At the LAK + Boltzmann transport with a constant mean free path level, orthorhombic TaPt3 [Pmmn] (r2SCAN structure, axes a < c < b) (remark: the same calculation in r2SCAN missed its lab check; so anisotropic that a polycrystal's value can lie far from the mean) shows a low-field Hall coefficient R0 for H ∥ a at T = 295 K of 3.74 ×10⁻¹⁰ m³/C, a low-field ordinary Hall constant at 295 K for a field applied along the b direction (positive if hole-like) of -0.683 ×10⁻¹⁰ m³/C, a low-field ordinary RH (295 K, H ∥ c) of 0.712 ×10⁻¹⁰ m³/C and a 295 K ordinary Hall coeff. (low field, avg. over directions, − for electrons, + for holes) of 1.26 ×10⁻¹⁰ m³/C. At the rev-vdW-DF2 level, trigonal Nb3Cl8 [P-3m1] (remark: open d shells are described poorly without a U) shows an ω_max (no LO–TO splitting) of 396 cm-1, a ZPE of 0.040 eV per atom and a vibrational entropy S_vib(298 K), per mol f.u. of 312.0 J/(mol K). According to BEEF-vdW on rescaled rev-vdW-DF2 geometries, W_Al in Al3Ti(110) (Al termination, depth 5.4 Å) (remark: the same calculation in rev-vdW-DF2 missed its lab check on pure metals) has a W-for-Al substitution energy vs. solid tungsten and aluminum of 1.51 eV. According to r²SCAN+rVV10//rev-vdW-DF2, the reaction 1/2 [Al(N(CH3)2)3]2(g) + IrCp(CO)2(g) → IrAl(s) + CpH(g) + 3 CH3NCH2(g) + 2 CO(g) + H2(g) (remark: this method missed its lab check, putting depositions too far uphill) has a ΔE_elec of reaction of 5.05 eV, a ΔG_rxn (200 °C, each gas at 1 bar) of 0.40 eV, a ΔG_rxn (300 °C, each gas at 1 bar) of -0.44 eV and a ΔG_rxn (400 °C, each gas at 1 bar) of -1.28 eV. At the rev-vdW-DF2 level, the tetragonal NbAl3 (103) surface [I4/mmm] (outer planes as cut: Al/Nb/Al/Al at depths of 0.0/0.6/1.2/1.7 Å, axes: 3.8 × 3.8 × 8.6 Å) (remark: not checked against measurements) shows a γ_surf (at mid-range chemical potentials) of 2.7 J m-2, a γ_surf (Al-poor limit) of 2.6 J m-2 and a γ_surf (Al-rich limit) of 2.8 J m-2. According to a collision-limit estimate on ωB97M-V//PBE0-D3(BJ), the gas-phase reaction Ge(OH)3 → Ge(OH)2 + OH (remark: not checked against measurements) has an upper bound on log10(k∞/s⁻¹) at 200 °C of -4.8, an upper bound on log10(k∞/s⁻¹) at 300 °C of -1.1 and an upper bound on log10(k∞/s⁻¹) at 400 °C of 1.5. At the r²SCAN+rVV10//rev-vdW-DF2 level, MoO(OH)Cl2 adsorbed on Si-terminated hexagonal MoSi2(10-11) (remark: the same calculation in rev-vdW-DF2 missed its lab check; some starts fell apart, so it may be short-lived) shows a formation energy ΔEf with respect to solid molybdenum and gaseous HCl, H2O and H2 of -3.86 eV. According to ωB97M-V//r²SCAN+rVV10, the reaction N-Hf(NH2)(NEtMe)2* + NH3 → N-Hf(NH2)2(NEtMe)* + HNEtMe (co-reactant's ligand exchange; following N-H* + Hf(NEtMe)4 → N-Hf(NEtMe)3* + HNEtMe and then N-Hf(NEtMe)3* + NH3 → N-Hf(NH2)(NEtMe)2* + HNEtMe; the grafted Hf is bonded to one NH and one NH2 of the surface) on β-Si3N4(0001), surface coverage 6.0 NH2 nm⁻² and 6.0 NH nm⁻² (1.50 nm² cell) (remark: r2SCAN+rVV10 missed its lab check on barriers) has an activation barrier relative to the adsorbed state of 1.02 eV, an energy of the transition state above the separated reactants of 0.46 eV, an activation energy of the reverse reaction starting from the adsorbed products of 0.56 eV and an energetic span of the reaction path, desorption included (largest rise from any state to a later one) of 1.07 eV. According to LC-ωPBE-D3(BJ)/SMD//B3LYP-D4, the cleavage of the Ge–H bond in the germanium cluster model GeH(GeH3)2–H by HF in aqueous solution (3 further explicit waters, etchant at 1 mol/L, direct path with no adduct) (remark: this method missed its lab check; ωB97M-V's barriers for Ge and SiGe are far above those from measured etch rates) has an overall free-energy barrier ΔG‡ (25 °C, largest climb from the reactants or any earlier minimum) of 147.9 kJ mol⁻¹ and a log10 of the per-bond transition state theory rate in s⁻¹ at 25 °C in 1 M etchant of -13.1. At the r²SCAN+rVV10 level, polar o-HfO2 with 6.25% of the cations replaced by Ti ((111) film at -1% biaxial strain, one quasi-random Hf30Ti2O64 cell) shows an average Born effective charge of Ti of 5.17 e, an average Born effective charge of Hf of 5.23 e and an average Born effective charge of O of -2.61 e. At the ωB97M-V/C-PCM//B3LYP-D4 level, the aqueous cleavage of the Si-F bond of Si(SiH3)3-F (a cluster model of silicon after a halogen's etch) by HO2⁻ (keeping its O-O bond) (3 further explicit waters, etchant at 1 mol/L, associative path) (remark: this method missed its lab check; the change with temperature is unreliable) shows a log10 of the per-bond transition state theory rate in s⁻¹ at 80 °C in 1 M etchant of 5.8. According to r²SCAN ΔSCF, an O atom (neighbours Ga at 1.82 Å (which has 3 O), Zn at 1.94 Å (4 O), In at 2.07 Å (5 O); 2.84 Å from the defect) at an O vacancy (charge 0; the missing O was bonded to 2 In and 1 Ga; nearest metals In at 1.7 Å, Ga at 1.7 Å, In at 1.8 Å, Zn at 3.4 Å and In at 3.8 Å) in low-density a-InGaZnO4 model with ρ = 4.75 g·cm⁻³ (remark: not checked against measurements; a learned potential made the glass) has an O 1s chemical shift in binding energy, referenced to the average of all O sites in the defect-free film of 0.04 eV.